First-principles data

| formula | symmetry | system | theory | E$_{surf}$ [J m⁻²] |
|---|---|---|---|---|
| ordered Sn$_{0.5}$Si$_{0.5}$O$_2$ | Cmmm | (010) facet, d$_{slab}$ = 6.4 Å | PBEsol | 1.07 |
| zircon-type hafnium(IV) silicate | - | (110) facet, d$_{slab}$ = 9.3 Å | MACE-MPA-0 (machine-learned potential) | 1.22 |